{"compound": "ScWMo2", "space_group": "Fm-3m", "method": "r²SCAN", "remark": "with most of the surface rearranged", "elongation of the equilibrium crystal habit": 1, "flatness of the equilibrium crystal shape": 1, "Wulff-averaged surface energy [J m⁻²]": 2.33, "5 nm particle formation energy [eV per atom]": 0.432, "degree of sphericity of the equilibrium crystal habit": 0.98}